* AlSb (F-43m) with Ge replacing 3.12% of the Al atoms (5.4×10²⁰ cm⁻³), periodic dopant array, charge state q = 0, cell fixed to the undoped r2SCAN+rVV10 lattice, no SOC: r2SCAN (remark: not checked against measurements) doping-induced valence band edge shift (aligned at the host cores) -0.017 eV, spectral weight retained by the valence band edge 100 %, Ge character of the VBM 0.6 %, valence band edge spin splitting (minority minus majority) 0.003 eV, doping-induced conduction band edge shift (aligned at the host cores) 0.010 eV, retained spectral weight at the conduction band minimum (CBM) 88 %
* bare W(110), surface W atom (bonded to H and 10 W, and to Si of the adsorbate; level with the adsorbate-free surface's top heavy atom; one of 2 alike) beside intact adsorbed SiH2I2, coverage 0.88 per nm²: r2SCAN ΔSCF on r2SCAN+rVV10 geometries (remark: its lab check passed, but had no case like this; at best metastable, as a reacted form is lower) W 4f7/2 binding energy (referenced to the Fermi level, calibrated to one measured line) 31.05 eV, ΔEB(W 4f7/2) relative to the substrate line -0.34 eV, initial-state contribution to the W 4f7/2 core-level shift relative to the substrate peak -0.26 eV, W 4f7/2 XPS shift due to final-state effects, measured from the substrate's own peak -0.08 eV
* Cl elimination from adsorbed SiCl₄ to adsorbed SiCl₃ on Si-terminated IrSi(011) (lattice axes b < a < c) carrying 10.2 P/nm², 1.57 nm² of surface per periodic cell: rev-vdW-DF2 (remark: this method missed its lab check on clean surfaces' barriers; DFT didn't follow the whole path) activation energy from the adsorbed reactant 0.66 eV, ETS − E(gas-phase reactant) 0.31 eV
* orthorhombic tantalum(V) nitride, Cd_Ta, 8f Wyckoff site, 6 N neighbours, mean distance 2.09 Å: r2SCAN (remark: this charge state isn't settled) Cd local moment for q = 0 (PAW sphere) 0.00 μ_B